Simulation summary

V_O–2H complex near the a-SiO2/a-InGaZnO4 interface in model 2, 0.5 Å into the a-InGaZnO4 from interface 2 | HSE06 (remark: one site in one model; the defect moves or rebonds away from this site; a lower structure may be missing; a nearby site is lower; a lower state of another sort isn't counted; not checked against measurements) | E_bind(2 H) referenced to free atoms, positive for binding, q = +2 for both initial and final states: 4.64 eV | passivation energy gain relative to 2 free H atoms (positive = bound), for the Fermi level at E_C in a-InGaZnO4: 4.64 eV